Computed values

| crystal | space group | system | functional | remark | result |
|---|---|---|---|---|---|
| RuGaO₄ | P2₁/c, no. 14 | O 1s, reference: IrO2, in space group 136 | r2SCAN | - | binding energy relative to the valence band maximum 528.49 eV; XPS chemical shift -1.51 eV; BE shift due to core-hole screening 0.50 eV |
| β-chromic arsenate | - | Cr 2p, reference: chromium, in space group 229 | r2SCAN | - | binding energy relative to the valence band maximum 574.70 eV |
| Fe₂RbTe₃ | Cmcm, no. 63 | Fe 2p, reference: LaFePO, in space group 129 | r2SCAN | - | binding energy relative to the valence band maximum 707.54 eV; XPS chemical shift 0.74 eV; BE shift due to core-hole screening 0.04 eV |
| CuNbO3F | P-1 | Cu 2p core level, reference: copper, in space group 225 | r2SCAN | Divalent Cu's line probably comes out about 2 eV too low, so even the shift's sign may be wrong | binding energy relative to the valence band maximum 930.76 eV; XPS chemical shift -1.94 eV; BE shift due to core-hole screening -1.06 eV |